{"formula": "magnesium aluminum oxide spinel", "case": "Ti substitutional on Al", "xc": "r2SCAN", "distance between Ti and its nearest neighbor O in the -1 charge state [angstrom]": 2.12, "Ti dopant offset from the lattice site at q = -1 [angstrom]": 0.00}
{"formula": "tetragonal zirconium oxide", "case": "Ti substitutional on Zr", "xc": "r2SCAN", "remark": "this charge state isn't settled", "distance between Ti and its nearest neighbor O in the -3 charge state [angstrom]": 2.08, "Ti dopant offset from the lattice site at q = -3 [angstrom]": 0.27}